First-principles data

At the PBEsol ΔSCF on r2SCAN+rVV10 geometries level, a C atom (in C4H12NO3Si; bonded to 2 H, O and N) of the adsorbed product of the step O-SiMe2(NMe2)* + O3 → O-SiMe2(NMeCH2-OOOH)* (earlier: SiMe2(NMe2)2 binds at O-H and loses NMe2 as HNMe2) on (101)-oriented α-cristobalite SiO2 with a single-silanol surface concentration of 4.9 × 10¹⁴ cm⁻² (adsorbed at a surface density of 0.61 × 10¹⁴ per cm²) (remark: its lab check passed, but had no case like this; the product may have lower forms) shows an EB(C 1s) (adsorbate-free surface E_vac = 0, calibrated to one experimental line) of 293.25 eV.